DFT results

According to DFT-r2SCAN, Li3NbO4 in Pnma has a theoretical bandgap of 5.9 eV.